Simulation summary

vdW-DF run on CoNiTe2 (R-3m) finished: formation energy = 0.26 eV per atom